Computed values

* Li<sub>5</sub>N [P4<sub>2</sub>/mnm]: r2SCAN density 0.83 g/cm³, energy above competing phases 69 meV/atom, cohesive energy 2.34 eV/atom, states at Fermi level 0.16 per eV per atom